Simulation summary

compound, space group, method, result
Rb5KO2Te, No. 123, HISS, calculated smallest direct gap 1.663 eV; shear modulus (Hill average) 6.29 GPa; Young's modulus (Hill average) 16.93 GPa; elastic constant C11 31.16 GPa; elastic constant C12 8.13 GPa; elastic constant C13 15.23 GPa
Ta3In, No. 123, mBEEF, density of states within about 0.2 eV of the Fermi level 0.525 states/eV per atom; mean Fermi velocity 3.735 10⁵ m/s
Ca2MgN6C6O6, No. 148, HSE06+BSE, binding energy of the lowest direct exciton 1.522 eV; energy of the lowest bright exciton 4.434 eV; refractive index at 589 nm with excitons 1.969
GaB4P4Sb, No. 82, LDA, hole mass (harmonic mean over directions) 0.352 m_e